First-principles data

compound  case  functional  remark  result
diffusion of the interstitial O along the coincidence interface of Al3Sc(111) with O-terminated α-quartz SiO2(0001)  3:4 coincidence cell, rotation angle 30°, SiO2 strained by 1.7% and 1.7%  GGA-PBEsol  the same calculation in r2SCAN missed its lab check; an idealized interface; a lower structure may exist  migration barrier (along [10-1]) 1.42 eV; migration barrier (along [-12-1]) 1.42 eV; migration barrier in the easiest direction minus the bulk's 0.99 eV; migration barrier in the easiest direction minus the bulk's, plus the segregation energy -0.93 eV
ferroelectric orthorhombic hafnia  interstitial Si diffusion, path: the lowest for long-range travel along one line, charge 0  GGA-PBEsol  not checked against measurements  migration barrier 1.54 eV